compound & space group & case & method & remark & result \\
\hline
zinc oxide & No. 186 & wurtzite-type, stretched along [10-11] with transverse and shear stresses relaxed to zero & r²SCAN & on a k-mesh that may miss the band edges & calculated band gap (at 12.5% tensile strain) 0.96 eV; calculated band gap (at 15% tensile strain) 0.88 eV; calculated band gap (at 17.5% tensile strain) 0.81 eV; calculated band gap (at 18.8% tensile strain) 0.79 eV; calculated band gap (at 20% tensile strain) 0.78 eV; calculated band gap (at 20.6% tensile strain) 0.79 eV \\
silicon carbide & No. 216 & (100) biaxial tension, equal in-plane strains, zero out-of-plane normal stress & r²SCAN & on a k-mesh that may miss the band edges & calculated band gap (at 0% biaxial strain) 1.72 eV; calculated band gap (at 0.8% biaxial strain) 1.59 eV; calculated band gap (at 2% biaxial strain) 1.39 eV; calculated band gap (at 4% biaxial strain) 1.10 eV; calculated band gap (at 6% biaxial strain) 0.83 eV; calculated band gap (at 8% biaxial strain) 0.60 eV \\
lead telluride & No. 225 & cleavage along the (111) plane, interlayer spacing 1.89 Å at the cut, Te termination on one face and Pb on the other & r²SCAN & on a k-mesh that may miss the band edges & calculated band gap (at a rigid opening of 1.05 Å) 0.46 eV; calculated band gap (at a rigid opening of 1.4 Å) 0.11 eV; calculated band gap (at a rigid opening of 1.9 Å) 0.00 eV; calculated band gap (at a rigid opening of 2.6 Å) 0.00 eV; calculated band gap (at a rigid opening of 3.6 Å) 0.00 eV \\
aluminum arsenide & No. 216 & relaxed [100] tensile loading at a fixed hydrostatic pressure of 4 GPa, with the pressurized crystal as the stress and strain reference & r²SCAN & past the first instability in r2SCAN; on a coarse k-mesh that may miss the band edges & band gap (at r2SCAN's highest stress) 0.00 eV \\